| formula | system | method | remark | result |
|---|---|---|---|---|
| amorphous indium-zinc oxide (2:1 In:Zn) | In atom (bonded to 5 O at 2.11 to 2.16 Å), defect-free, melt-quenched sample 5 | r²SCAN | such values missed their lab check, which had only other elements; a learned potential made the glass | C_Q(¹¹⁵In) -179 MHz; EFG asymmetry parameter η 0.70 |
| amorphous indium-zinc oxide (5:1 In:Zn) | In atom (bonded to 5 O at 2.04 to 2.24 Å), defect-free, melt-quenched sample 4 | r²SCAN | such values missed their lab check, which had only other elements; a learned potential made the glass | C_Q(¹¹⁵In) 94 MHz; EFG asymmetry parameter η 0.28 |
| amorphous indium-gallium oxide (2:1 In:Ga) | In atom (bonded to 5 O; to 6 O without the defect; 2.24 Å from the defect) at an O vacancy (charge +2; the missing O was bonded to 2 In and 1 Ga; nearest metals In at 2.2 Å, In at 2.2 Å, Ga at 2.9 Å, In at 3.1 Å and Ga at 3.2 Å) | r²SCAN | such values missed their lab check, which had only other elements; a learned potential made the glass | C_Q(¹¹⁵In) -194 MHz; EFG asymmetry parameter η 0.79 |
| amorphous In-Ga-Zn oxide (In:Ga:Zn = 10:1:1) | In atom (bonded to 4 O; to 5 O without the defect; 3.63 Å from the defect) at an O vacancy (charge +2; the missing O was bonded to 2 In and 1 Zn; nearest metals Zn at 1.7 Å, In at 2.5 Å, In at 2.6 Å, In at 3.4 Å and In at 3.5 Å) | HSE06 on r2SCAN geometries | such values missed their lab check, which had only other elements; a learned potential made the glass | C_Q(¹¹⁵In) -307 MHz |